Calculated properties

1. Lu2HfIn5 (Cmmm): OFR2 (remark: doubtful: it includes the strain energy of another functional's geometry) alloy formation enthalpy from the Cmmm parent compounds Lu₃In₅ and Hf₃In₅ 15.10 meV atom⁻¹